According to SevenNet-0 (machine-learned potential), the zirconium tantalum nitride Zr3TaN2 (space group Cmcm, #63) has a lowest zone-center optical phonon frequency (negative if imaginary) of -60.30 cm^-1. At the r²SCAN level, the (010) surface plane of LaIrIn2 intermetallic (space group Cmcm, #63) (film thickness 10.2 Å) shows a DOS within ~0.2 eV of EF of 0.582 states/eV per atom. According to HSE, the (001) surface plane of Co4PtNi8 intermetallic (space group C2/m, #12) (film thickness 10.2 Å) has a DOS within ~0.2 eV of EF of 0.201 states/eV per atom, a spin polarisation of the electronic states near the Fermi level of 8.45 % and a largest on-site spin moment of 2.315 μ_B. According to PBEsol+DMFT, MnRh3Pt intermetallic (space group P21/m, #11) (remark: not the ground state) has a largest persistent d-electron local moment in the paramagnet of 3.323 μ_B and a largest equal-time local magnetic moment of any d shell of 3.569 μ_B. According to HSE, a Pb dopant on a Sn site (site 2 of 3) in La4GaSn3 intermetallic (space group Pmm2, #25) (substitution level 1/12) has a substitution energy of 0.35 eV. According to HSE, a (110)-oriented ordered Si0.5Ge0.25Sn0.25 surface (space group Fmm2, #42) (13.0 Å thick hydrogen-passivated film) has a VBM depth below vacuum of 4.77 eV. According to HSE, the (101) surface of V4SiSb2 (space group I4/mcm) (10.5 Å film) has a calculated band gap of 0.00 eV. At the r²SCAN+D3(BJ) level, an isolated sheet of orthorhombic copper germanate (1-layer slab) (remark: not the ground state) shows a magnetization M of 0.20 μB/atom. According to MACE-MPA-0 (machine-learned potential), a Rh dopant on a Ga site in alpha-gallium nitride (substitution level 1/18) has a substitution energy of 4.62 eV. At the HSE12s level, the (010) surface of HfAs (space group Cmcm) (9.7 Å film) shows a DOS within ~0.2 eV of EF of 0.492 states/eV per atom. At the r²SCAN-L level, a P dopant on a Se site (next to 1 Nb and 2 Ti) in a sheet of niobium titanium selenide Nb2TiSe6 (substitution level 1/18) shows a vacuum work function of 5.04 eV. At the HISS level, a (100)-oriented Y3GeTe2 surface (space group Immm, #71) (film thickness 8.4 Å) (remark: doubtful: it includes the strain energy of another functional's geometry) shows an E_surf of 1.11 J/m^2. At the HSE level, a (110)-oriented half-Heusler ScNiBi surface (film thickness 10.9 Å) shows a VBM depth below vacuum of 3.80 eV. According to OFR2, Ti2S2SeTe (space group Pm) has a DOS within ~0.4 eV of EF of 0.600 states/eV per atom. At the N12 level, a Li dopant on a Mg site in Mg2LaPt intermetallic (space group Cmcm, #63) (substitution level 1/12) shows a DOS within ~0.4 eV of EF of 0.600 states/eV per atom. According to r²SCAN, a neutral vacancy on the Ru sublattice (site 1 of 3) in WMoRu5Co intermetallic (space group Amm2, #38) (vs. pure elements, 32 atoms/cell) has a defect formation energy of 2.88 eV. At the r²SCAN level, TiW2Mn intermetallic (space group P4/nmm, #129) shows a volume per atom of 14.6 Å³/atom. According to LDA, the (111) surface plane of Fe3Sn intermetallic (space group Pm-3m, #221) (film thickness 6.5 Å) has a magnetization M of 1.70 μB/atom. At the LDA level, the (100) surface plane of MnFeSn4 intermetallic (space group I422, #97) (film thickness 9.7 Å) (remark: doubtful: it includes the strain energy of another functional's geometry) shows an E_surf of 1.35 J/m^2. According to GGA-PBEsol, a Zn dopant on an In site in ordered In0.5Ga0.375Al0.125Se (space group P-42m, #111) (substitution level 1/8) has a DOS within ~0.4 eV of EF of 0.082 states/eV per atom. According to BEEF-vdW, Ag substituting for Cu in UCuAs2 (space group P4/nmm) (1 in 8) has a DOS within ~0.4 eV of EF of 1.190 states/eV per atom, a spin polarisation of the electronic states near the Fermi level of 80.52 %, a total spin moment ms of the cell of 18.98 μ_B and a largest on-site spin moment of 2.277 μ_B. According to HSE, a (100)-oriented magnesium selenate surface (space group I-4, #82) (film thickness 8.1 Å) has a CBM depth below vacuum of 4.18 eV. According to PET-OMat-S (machine-learned potential), Sc5Sb3PSe (space group Cm, #8) has an E_f of -1.17 eV per atom. At the PET-MAD-S 1.6 (machine-learned potential) level, Cu8Li3Zn3 intermetallic (space group C2/m, #12) shows an E_f of -0.11 eV per atom. At the mBEEF level, a (010)-oriented Ag2HgSiSe3Te surface (space group Cm, #8) (film thickness 4.2 Å) shows a VBM depth below vacuum of 5.69 eV. According to GGA-PBEsol, neutral Ir on the Zn site (next to 10 Zn) in LaIrZn11 intermetallic (space group P-1, #2) (vs. pure elements, 26 atoms/cell) has a defect formation energy of -0.56 eV. According to LAK, a Cd dopant on a Mn site in copper manganese telluride CuMnTe2 (space group P-4m2, #115) (25% Cd substitution) has a DOS within ~0.4 eV of EF of 0.513 states/eV per atom, a spin polarisation of the electronic states near the Fermi level of 43.60 % and a largest on-site spin moment of 4.256 μ_B. At the revM06 level, a neutral vacancy on the P sublattice (next to 1 Al, 2 Ga and 1 In) in ordered In0.5Ga0.25Al0.25P (space group Pc, #7) (periodic cell with 32 atoms) shows a calculated energy separation between the highest filled and lowest empty states of 1.608 eV, a total spin moment ms of the cell of 1 μ_B and a largest on-site spin moment of 0.183 μ_B. At the LDA level, neutral Ge on the Mn site in Mn2GeS4 (space group Fd-3m, #227) (periodic cell with 28 atoms) shows a DOS within ~0.4 eV of EF of 0.519 states/eV per atom and a spin polarisation of the electronic states near the Fermi level of 22.90 %. At the SOGGA level, the (010) surface plane of sodium manganese oxide NaMn3O6 (space group C2/m, #12) (film thickness 8.4 Å) shows a VBM depth below vacuum of 4.72 eV. According to r²SCAN, the barium indium bismuth antimonide Ba3In2Bi2Sb2 (space group Cm, #8) has a volume per atom of 38.2 Å³/atom. According to r²SCAN, the rubidium nickel sulfide Rb2Ni3S4 (space group Fmmm, #69) has a volume per atom of 22.3 Å³/atom.